Computed values

Crystal & Space group & Theory & Theoretical energy band gap [eV] \\
\hline
C14H10F3NO & P-1 & HSE06 & 3.85 \\
Ba3Au3O & C2/m & HSE06 & 0.00 \\
Na5TlBr6 & C2/m & HSE06 & 4.67 \\
Ac2PuTe3 & Immm & r²SCAN+rVV10 & 0.00 \\
CrTiO3 & P1 & HSE06 & 2.09 \\
Zr(HPO3)2 & P-3m1 & HSE06 & 6.05 \\
CuAsSe & Pbcn & HSE06 & 0.63 \\
MgZn2As2 & P-3m1 & HSE06 & 0.69 \\
Sc2RuGe2 & P4/mbm & HSE06 & 0.00 \\
NaHfO(AsO4) & C2/c & HSE06 & 5.01 \\
TaMoS4 & Cmm2 & HSE06 & 0.55 \\
Na3MnV3S8 & R-3m & r²SCAN & 0.14 \\